With MACE-MPA-0+D3(BJ) (machine-learned potential), we obtain for a neutral vacancy on the oxygen sublattice (site 3 of 3) in PtS2O8 (C2/m, No. 12) (33-atom supercell, referenced to the pure elements) a defect formation enthalpy ΔHf of 2.52 eV.
Calculations on a neutral Cu vacancy (site 2 of 5) in LaCu10In (Pmmm) (24-atom cell, from the pure elements) with SCAN+rVV10 (remark: doubtful: it includes the strain energy of another functional's geometry) yield a defect formation enthalpy ΔHf of 1.38 eV.
Calculations on a neutral Pt-on-La antisite (next to 2 Pt, 1 S and 3 Se) in La6PtSe3S2 (P-1) (36-atom cell, from the pure elements) with SevenNet-0 (machine-learned potential) yield a defect formation enthalpy ΔHf of 2.53 eV.
With DFT-r2SCAN, we obtain for a neutral Al vacancy (site 3 of 4) in InAlPSb (Cm) (32-atom cell, from the pure elements) a defect formation enthalpy ΔHf of 2.93 eV.
With DFT-r2SCAN, we obtain for a neutral vacancy on the arsenic sublattice (site 4 of 5) in In4Ga3P2As5 (R3m, No. 160) (42-atom supercell, referenced to the pure elements) a defect formation enthalpy ΔHf of 2.50 eV.
With DFT (LDA), we obtain for a neutral vacancy on the sulfur sublattice in Hf3TiS2Se6 (C2/m, No. 12) (36-atom supercell, referenced to the pure elements) (remark: doubtful: it includes the strain energy of another functional's geometry) a defect formation enthalpy ΔHf of 3.42 eV.
With DFT-PBEsol, we obtain for neutral tin on the germanium site (site 3 of 4) in ordered Sn0.5Ge0.5Te (Cm, No. 8) (48-atom supercell, referenced to the pure elements) a defect formation enthalpy ΔHf of -0.35 eV.
With DFT-HSE06, we obtain for a neutral H interstitial in CoPbO6At (P312) (27-atom cell, from the pure elements) (remark: doubtful: it includes the strain energy of another functional's geometry) a defect formation enthalpy ΔHf of 2.65 eV.